Na₂TaBiSe₆ (space group #148) / v2-sregTM (remark: doubtful) / average DOS within approximately ±0.2 eV of the Fermi level 0.560 states/eV per atom
CaAg₆Ga₂ (space group #123) / r2SCAN-L (remark: doubtful: the k-mesh, or the interpolation on it, may be too coarse) / average DOS within approximately ±0.2 eV of the Fermi level 0.300 states/eV per atom
Ti₃Hf₃C₄ (space group #156), fixed Ti₃V₃C₄ cell / HSE03 / average DOS within approximately ±0.2 eV of the Fermi level 0.216 states/eV per atom
Lu2AlSi2 (space group Immm) / r2SCAN+SOC / average DOS within approximately ±0.2 eV of the Fermi level 0.418 states/eV per atom
HfTaCN (space group #156) / vdW-DF-C09 / average DOS within approximately ±0.2 eV of the Fermi level 0.467 states/eV per atom
EuIrPb (space group #129), pressure: 4 GPa / r2SCAN / average DOS within approximately ±0.2 eV of the Fermi level 1.504 states/eV per atom / spin polarisation in the vicinity of the Fermi level 63.64 % / largest local spin magnetic moment μ_spin 6.485 μ_B
Cu₅Ga (space group #65) / optB86b-vdW / average DOS within approximately ±0.2 eV of the Fermi level 0.313 states/eV per atom
cubic Nb₃Sn, +0.8% [001] uniaxial strain / PBEsol / average DOS within approximately ±0.2 eV of the Fermi level 1.372 states/eV per atom / strain energy -0.955 meV atom⁻¹ / uniaxial stress (tension positive) 0.220 GPa
eta-AuSn₄ (space group #68), strained +1.8% in shear between [001] and [100] / LDA / average DOS within approximately ±0.2 eV of the Fermi level 0.430 states/eV per atom / strain energy 1.112 meV atom⁻¹ / σ_shear 0.786 GPa
Cu₃AsS₄ (space group #215) / LDA / average DOS within approximately ±0.2 eV of the Fermi level 0.320 states/eV per atom
Hf₂Ir₂Co₂InGa (space group #115), +2% (001) biaxial strain / PBEsol / average DOS within approximately ±0.2 eV of the Fermi level 0.596 states/eV per atom / strain energy 12.95 meV atom⁻¹ / average in-plane normal stress (+ tensile, − compressive) 6.865 GPa
TaPt3 (space group Pm-3m), -2% biaxial strain in the (110) plane / LAK / average DOS within approximately ±0.2 eV of the Fermi level 0.981 states/eV per atom / Fermi velocity averaged over the Fermi surface 2.838 10⁵ m/s
Ti₄MoSi₃ (space group #65), pressure: 8 GPa / rMS-RPBEl / average DOS within approximately ±0.2 eV of the Fermi level 0.806 states/eV per atom
NaSnTe₂ (space group #140) / PBEsol / average DOS within approximately ±0.2 eV of the Fermi level 0.259 states/eV per atom
MoP (space group #194) / LDA / average DOS within approximately ±0.2 eV of the Fermi level 0.412 states/eV per atom / Fermi velocity averaged over the Fermi surface 6.091 10⁵ m/s
PtSn4-type IrSn₄, +2% [001] uniaxial strain / r2SCAN (remark: doubtful) / average DOS within approximately ±0.2 eV of the Fermi level 0.385 states/eV per atom / strain energy 3.778 meV atom⁻¹